Crystal  Space group  System  Theory  Remark  Energy of formation [eV]
hexagonal SrCuGe  P-6m2  neutral interstitial He, 24-site supercell, all Δμ = 0 relative to the elemental phases  HSE  doubtful: it includes the strain energy of another functional's geometry  0.91
tetragonal Ti3VC2N2  P4/mmm  neutral vanadium vacancy, 32-site supercell, all Δμ = 0 relative to the elemental phases  BLYP  doubtful: it includes the strain energy of another functional's geometry  3.81
trigonal Ti5TaAl2C4  P-3m1  neutral Ti vacancy (site 1 of 3), 48-site supercell, all Δμ = 0 relative to the elemental phases  r2SCAN+SOC  doubtful: it includes the strain energy of another functional's geometry  5.11
Cd6S2SeTe3  P3m1  neutral Te-on-Cd antisite (site 2 of 6), 36-atom cell, from the pure elements  r2SCAN+D3(BJ)  -  2.99
rhombohedral AuSn2Sb  R3m  neutral Au vacancy, 28-site supercell, all Δμ = 0 relative to the elemental phases  GGA-PBEsol  doubtful  0.67
trigonal Nb2CN  P3m1  neutral interstitial H, 32-site supercell, all Δμ = 0 relative to the elemental phases  r²SCAN  -  1.65
orthorhombic GaAl2As3  Cmc21  neutral Ga vacancy, 72-site supercell, all Δμ = 0 relative to the elemental phases  GGA-PBEsol  doubtful  3.56
tetragonal yttrium nickel borocarbide  I4/mmm  neutral C vacancy, 30-site supercell, all Δμ = 0 relative to the elemental phases  GGA-PBEsol  -  0.75